Formula, Symmetry, System, Method, Remark, "Lowest resonant phonon-scattering frequency (sharp or broad, from the scattering phase shifts) [THz]"
3C-SiC, F-43m, "As on C's site, charge +1", PBEsol (partly with r2SCAN force constants) + T-matrix, not checked against measurements; the defect's scattering is probably a little low; a charged defect's resonance can depend on the cell's size, 5.1